Calculations on vanadium incorporated on the hafnium sublattice in baddeleyite-type hafnium dioxide (net magnetization 1 μB (q = 0), 2 μB (q = -1)) with r²SCAN (remark: such values missed their lab check) yield an energy released on relaxing charge state 0 from the equilibrium geometry of charge state -1 to its own of 0.94 eV, a Huang–Rhys factor on the q = 0 potential energy surface, starting from the q = -1 structure of 19, an effective vibrational quantum ħΩ at charge 0 along the generalized coordinate Q between charge states 0 and -1 of 41 meV, an energy released on relaxing charge state -1 from the equilibrium geometry of charge state 0 to its own of 1.05 eV, a Huang–Rhys factor on the q = -1 potential energy surface, starting from the q = 0 structure of 22 and an effective vibrational quantum ħΩ at charge -1 along the generalized coordinate Q between charge states 0 and -1 of 41 meV. Calculations on a Ru(i) center in wurtzite gallium(III) nitride (#186) (M_tot = 1 μ_B at q = +1, M_tot = 0 μ_B at q = 0, metastable state at q = 0) with r²SCAN (remark: one charge is never the lowest (negative U); one charge would lose its carrier to a band; from an extrapolated curve; such values missed their lab check) yield an energy released on relaxing charge state 0 from the equilibrium geometry of charge state +1 to its own of 1.02 eV and a Huang–Rhys factor on the q = 0 potential energy surface, starting from the q = +1 structure of 54. With HSE, we obtain for a Zn(In) center in IGZO (InGaZnO4) (#10) (cation-ordered structure, In site coordinated by 6 O, average distance 2.19 Å, total magnetic moment 2 μB for q = +1 and 1 μB for q = 0) (remark: from an extrapolated curve; such values missed their lab check) an energy released on relaxing charge state +1 from the equilibrium geometry of charge state 0 to its own of 0.53 eV and a Huang–Rhys factor on the q = +1 potential energy surface, starting from the q = 0 structure of 17. Calculations on an Y(Si) center in beta-silicon nitride (M_tot = 1 μ_B at q = -2, M_tot = 0 μ_B at q = -3, metastable state at q = -2) with HSE (remark: one charge is never the lowest (negative U); such values missed their lab check) yield an energy released on relaxing charge state -2 from the equilibrium geometry of charge state -3 to its own of 1.94 eV, a Huang–Rhys factor on the q = -2 potential energy surface, starting from the q = -3 structure of 43, an effective vibrational quantum ħΩ at charge -2 along the generalized coordinate Q between charge states -2 and -3 of 41 meV, an energy released on relaxing charge state -3 from the equilibrium geometry of charge state -2 to its own of 1.68 eV, a Huang–Rhys factor on the q = -3 potential energy surface, starting from the q = -2 structure of 41 and an effective vibrational quantum ħΩ at charge -3 along the generalized coordinate Q between charge states -2 and -3 of 38 meV. With r²SCAN, we obtain for a Ti(i) center in diamond cubic silicon (#227) (net magnetization 2 μB (q = +2), 3 μB (q = +1)) (remark: one charge would lose its carrier to a band; this level is far from its measurements; such values missed their lab check) an energy released on relaxing charge state +2 from the equilibrium geometry of charge state +1 to its own of 0.05 eV, a Huang–Rhys factor on the q = +2 potential energy surface, starting from the q = +1 structure of 2.0, an effective vibrational quantum ħΩ at charge +2 along the generalized coordinate Q between charge states +2 and +1 of 26 meV, an energy released on relaxing charge state +1 from the equilibrium geometry of charge state +2 to its own of 0.05 eV, a Huang–Rhys factor on the q = +1 potential energy surface, starting from the q = +2 structure of 2.0 and an effective vibrational quantum ħΩ at charge +1 along the generalized coordinate Q between charge states +2 and +1 of 27 meV. Calculations on the (V(Si)–V(O)) defect complex in alpha-quartz silicon dioxide (#154) (net magnetization 1 μB (q = +1), 0 μB (q = 0)) with r²SCAN (remark: one charge is never the lowest (negative U); from an extrapolated curve; such values missed their lab check) yield an energy released on relaxing charge state +1 from the equilibrium geometry of charge state 0 to its own of 1.25 eV and a Huang–Rhys factor on the q = +1 potential energy surface, starting from the q = 0 structure of 33. With HISS, we obtain for a Ta(Si) center in 4H-silicon carbide (quasi-cubic Si site, spin moment 1 μB in charge state 0 and 2 μB in charge state -1) (remark: such values missed their lab check) an energy released on relaxing charge state 0 from the equilibrium geometry of charge state -1 to its own of 0.40 eV, a Huang–Rhys factor on the q = 0 potential energy surface, starting from the q = -1 structure of 13, an effective vibrational quantum ħΩ at charge 0 along the generalized coordinate Q between charge states 0 and -1 of 26 meV, an energy released on relaxing charge state -1 from the equilibrium geometry of charge state 0 to its own of 0.36 eV, a Huang–Rhys factor on the q = -1 potential energy surface, starting from the q = 0 structure of 12 and an effective vibrational quantum ħΩ at charge -1 along the generalized coordinate Q between charge states 0 and -1 of 24 meV. Calculations on a H(i) center in alpha-aluminium oxide (#167) (net magnetization 1 μB (q = 0), 0 μB (q = -1)) with r²SCAN (remark: one charge is never the lowest (negative U); such values missed their lab check) yield an energy released on relaxing charge state 0 from the equilibrium geometry of charge state -1 to its own of 2.38 eV, a Huang–Rhys factor on the q = 0 potential energy surface, starting from the q = -1 structure of 41, an effective vibrational quantum ħΩ at charge 0 along the generalized coordinate Q between charge states 0 and -1 of 53 meV, an energy released on relaxing charge state -1 from the equilibrium geometry of charge state 0 to its own of 2.36 eV, a Huang–Rhys factor on the q = -1 potential energy surface, starting from the q = 0 structure of 40 and an effective vibrational quantum ħΩ at charge -1 along the generalized coordinate Q between charge states 0 and -1 of 55 meV.